First-principles data

Task: estimate the HISS + transition-state theory with r2SCAN prefactors result for an O vacancy holding two H in amorphous InGaZnO4 (cooled at 3 K/ps) (mean over sites) (remark: a learned potential made the glass; not checked against measurements; only 4 of 8 sites gave a value; in r2SCAN it would probably ionise first at some sites).
Answer: log10 of the lowest-barrier hop's rate per second (charge 0, from two H on metals to one H on metal and a hydroxyl, at 100 °C) -5.8, log10 of the lowest-barrier hop's rate per second (charge 0, from two H on metals to one H on metal and a hydroxyl, at 250 °C) -0.5 and log10 of the lowest-barrier hop's rate per second (charge 0, from two H on metals to one H on metal and a hydroxyl, at 400 °C) 2.6